Computed values

ZrBr2Cl (space group Amm2)
functional: HSE06+D3
volume: 31.7 Å³/atom